DFT results

Cr2SbP2 (P63/mmc, #194) by vdW-DF2 -> computed energy band gap 0.0 eV
MgZnAl4O8 (F-43m, #216), +3.6% biaxial strain parallel to (001), zero out-of-plane strain by vdW-DF2 -> computed energy band gap 4.0 eV
ordered Cs0.75Rb0.25F (Cmmm, #65) by PBE0@PBE -> computed energy band gap 8.0 eV
ScGe2SbSe5 (P3m1, #156) by LDA -> computed energy band gap 0.6 eV
ordered AlSe0.75S0.25 (P3m1, #156), uniaxially strained by -1% along [11-20] by HSE06 -> computed energy band gap 1.8 eV
MoSeTe (P63mc, #186) by LDA -> computed energy band gap 0.6 eV
Ru2N (P42/mnm, #136) by r²SCAN -> computed energy band gap 0.0 eV
ZrTa3Nb4N8 (P3m1, #156), +1.5% biaxial strain parallel to (0001), zero out-of-plane strain by PBE -> computed energy band gap 0.0 eV
rutile HfO2, -3% equibiaxial strain in (001) by HSE06@PBE -> computed energy band gap 5.8 eV; vs experiment: unstrained HfO2 (amorphous): band gap = 5.7 eV (electron energy loss spectroscopy)
TiTa4Ru5 (P4/mmm, #123) by vdW-DF2 -> computed energy band gap 0.0 eV
ordered W0.125Mo0.875N (P3m1, #156) by LDA -> computed energy band gap 0.0 eV
spinel ZnIn2O4 (Fd-3m) by HSEsol -> computed energy band gap 2.6 eV
cubic WO3, +1.5% equibiaxial strain in (110) by GW (G0W0 from PBE) -> computed energy band gap 0.8 eV; vs experiment: unstrained WO3 (P21/c): band gap = 2.76 eV
ordered Sn0.0625Ge0.1875Si0.75 (Cm, #8) by HSE06@PBE (remark: doubtful: the step to a band edge, which was taken from another method's bands, may not hold here) -> computed energy band gap 0.8 eV
ordered InP0.8As0.2 (R3m, #160) by PBE (remark: doubtful: the gap is so narrow that the bands may be crossed or inverted) -> computed energy band gap 0.1 eV
Ga6N5P (Cm) by mBJ -> computed energy band gap 0.7 eV
Bi2O2Se (I4/mmm, #139), uniaxially strained by -0.75% along [001] by PBE -> computed energy band gap 0.4 eV
Ba2CaIrO6 (Fm-3m, #225) by r²SCAN (remark: not the ground state) -> computed energy band gap 0.0 eV
Te2Ta2O9 (Fdd2), on the lattice of Te2V2O9 by HSE06 -> computed energy band gap 3.9 eV
LiMnAs (P4/nmm, #129), uniaxially strained by -1% along [110] by PBEsol -> computed energy band gap 0.0 eV
YLuSi2O7 (C2, #5) by HSE06@PBE -> computed energy band gap 6.8 eV
Ti3Bi (P63/mmc) by PBEsol -> computed energy band gap 0.0 eV; vs experiment: Ti3Bi (phase not stated): band gap = 0 eV (a metal, no gap)
NaNbO3 (R3m, #160), +0.75% equibiaxial strain in (0001) by HSE06 -> computed energy band gap 3.8 eV; vs experiment: unstrained NaNbO3 (Pbcm): band gap = 3.4 eV (photoconductivity)
Na3Bi2 (C2/c, #15), uniaxially strained by +2.4% along [100] by PBEsol -> computed energy band gap 0.0 eV
LiCaMg2 (P4/mmm, #123), +2.4% equibiaxial strain in (001) by PBE -> computed energy band gap 0.0 eV
Cu3V2Sb4 (P63/mmc), -1.5% uniaxial strain along [1-100] by PBEsol -> computed energy band gap 0.0 eV
Ag4Cu3In3 (Amm2, #38), at 10 GPa by r²SCAN -> computed energy band gap 0.0 eV
ordered In0.25Al0.75N (Cm, #8) by HSE06@PBE -> computed energy band gap 3.5 eV
Al5As2Sb3 (I-4m2), +1.5% biaxial strain in the (001) plane by WC -> computed energy band gap 0.7 eV
BaSrZr2O6 (Cmcm, #63), +1.6% biaxial strain parallel to (001), zero out-of-plane strain by HSE06@PBE -> computed energy band gap 5.2 eV
W2MoTe2SSe3, sheet, ε_biax = -0.75% in plane by HSE06@PBE -> computed energy band gap 1.9 eV
PtPd5Ge2Si (Pm, #6), uniaxially strained by -1% along [100] by PBE -> computed energy band gap 0.0 eV